DFT results

According to r²SCAN+rVV10, triclinic TeSe [P1] has a mean atomic volume of 30.3 Å³ per atom.